Crystal & Space group & System & Method & Result \\
\hline
Ag2ZnPtS4 & P1, no. 1 & - & r²SCAN+rVV10 & formation energy -0.3 eV/atom \\
Ce2Fe6Be11 & R-3m & - & DFT-r2SCAN & largest atomic moment 2.35 μB; magnetisation 0.00 T; size of the spin polarisation at Fermi level 0.00 % \\
Y2Zr2O2N2I3F & P2_1/m, no. 11 & - & r²SCAN+rVV10 & formation energy -2.6 eV/atom \\
CoGaSb2 & Cm, no. 8 & - & r²SCAN+rVV10 & calculated band gap 0.0 eV \\
AgAuIn3AsTe4 & C2, no. 5 & - & r²SCAN+rVV10 & net magnetic moment 0.0 μB/atom \\
CrO & Cccm & - & r²SCAN+U & density 4.80 g/cm³ \\
YNiCoO4 & P2_1/m, no. 11 & - & r²SCAN+U & calculated band gap 1.4 eV \\
Al2RhSe5 & P2_1/m, no. 11 & - & r²SCAN+rVV10 & density 4.76 g/cm³; energy above competing phases 33 meV/atom; cohesive energy 4.14 eV/atom; states at Fermi level 0.13 per eV per atom \\
InRuO4 & P2/c, no. 13 & - & DFT-r2SCAN & largest atomic moment 1.40 μB; magnetisation 0.00 T; lead of parallel spins over the best other order -82 meV per magnetic atom \\
Nb3N4 & P-3, no. 147 & - & DFT-r2SCAN & net magnetic moment 0.0 μB/atom \\
BaIr2O5 & Imma, no. 74 & - & PET-OMat, harmonic, on a structure that the potential relaxed and DFT didn't & lowest optical phonon at Γ (negative if imaginary) by a learned potential 45 cm⁻¹; highest phonon at Γ without the LO shift by a learned potential 686 cm⁻¹; lowest phonon among the waves that double the cell (negative if imaginary) by a learned potential 44 cm⁻¹; most imaginary phonon (negative, or 0 if there is none) by a learned potential 0 cm⁻¹; top of the phonon spectrum by a learned potential 686 cm⁻¹; mean phonon frequency by a learned potential 314 cm⁻¹ \\
Co3SnSi & R-3m, no. 166 & - & DFT-r2SCAN & net magnetic moment 0.0 μB/atom \\
LiCuO2 & Fd-3m, no. 227 & - & r²SCAN+U & volume 9 Å³/atom \\
PdV4O9 & P4/n, no. 85 & - & r²SCAN+U & formation energy -2.0 eV/atom \\
Co3Ni4H3 & R-3m, no. 166 & double counting: fixed, bands: r2scan, kelvin: 600 & r²SCAN+DMFT at 600 K with a fixed double counting & magnetic ions' share of the states at the poorer edge of the gap by DMFT, taken as 0 if there is no gap or a wide band sets it 0.00 % \\
TaNiAs & Pnma & (112) surface, no spin & DFT-r2SCAN & work function 4.5 eV \\
orthorhombic Ca2Si & - & - & r²SCAN+rVV10 & volume 27 Å³/atom \\
Sr4Sb2O9 & P321, no. 150 & - & DFT-r2SCAN & density 5.33 g/cm³; energy above competing phases 12 meV/atom; cohesive energy 5.05 eV/atom \\
Ti3W2B4C3(10-12) surface & P-6m2, no. 187 & - & DFT-r2SCAN & surface energy 3.3 J/m2 \\
Co4GeSi & P3m1 & double counting: fixed, bands: pbesol, kelvin: 600 & PBEsol+DMFT at 600 K with a fixed double counting, paramagnetic & paramagnet's gap by DMFT 0.0 eV; mass enhancement by DMFT 3.34; electronic heat capacity coefficient γ by DMFT, per formula unit 126.6 mJ/(mol K²); paramagnet's largest lasting local moment along one axis by DMFT 1.27 μB; largest instantaneous local moment along one axis by DMFT 1.69 μB \\
RbCr8O16 & P4/n & - & DFT-r2SCAN & largest atomic moment 1.88 μB; magnetisation 0.71 T; size of the spin polarisation at Fermi level 100 %; lead of parallel spins over the best other order 17 meV per magnetic atom \\
InO & Fm-3m, no. 225 & spin polarization neglected & DFT-r2SCAN & formation energy -1.2 eV/atom \\
Au2O3Se3S & P21 & - & r²SCAN+rVV10 & calculated least direct gap 0.57 eV \\
Ni3Pd5 & P4/mmm, no. 123 & double counting: fixed, bands: r2scan, kelvin: 600 & r²SCAN+DMFT at 600 K with a fixed double counting, paramagnetic & paramagnet's gap by DMFT 0.0 eV; paramagnet's largest lasting local moment along one axis by DMFT 0.63 μB; largest instantaneous local moment along one axis by DMFT 1.06 μB \\